Compound  Symmetry  Case  Theory  Computed E<sub>g</sub> [eV]  expt.
Mo2 Re1 Se8 W1  #25  -  PBE  0.00  -
C2 Ge3 Si3 Sn2  #160  -  LDA  0.00  -
B1 Ga1 N1 P1 (11-20) surface  #160  9.6 Å thick  r2SCAN  1.18  -
ScInGaAlO6  R3  -  GW (G0W0 from PBEsol)  4.81  -
CrB-type ZrSi (001) surface  -  13.2 Å thick  LDA  0.00  bulk ZrSi (B27, Pnma): band gap 0 eV (metallic, no gap)
Mn1 Nb1  -  film with its surfaces parallel to the (010) planes, t<sub>film</sub> ≈ 11 Å, surface ∥ parent {110}_cubic, outermost Mn → Cr  PBE  0.00  -
Ge1 O4 Sn1  #14  -  HSE06@PBE  2.85  -
Cd1 Hg1 Mg1 Te3  #44  -  LDA+U  0.61  -